Calculations on FeMn$_{3}$O$_{16}$P$_{4}$ (Pm) with PBE+U yield a heat of formation of -2.42 eV per atom.